crystal, symmetry, case, theory, electron effective mass [m_0], experiment
GaAlO3, R-3, +3% biaxial (0001) strain at constant perpendicular cell length, DFT-LDA, 0.29, -
Ga3SeS2, C2/m, +0.8% (010) biaxial strain, r2SCAN+rVV10, 0.19, -
2H-SiC, P63mc, -1.5% uniaxial strain along [0001], r²SCAN, 0.35, "unstrained SiC (α, wurtzite, P63mc): electron mass 0.6 m_e"
HfAl2SrO6, R32, -, r²SCAN, 0.73, -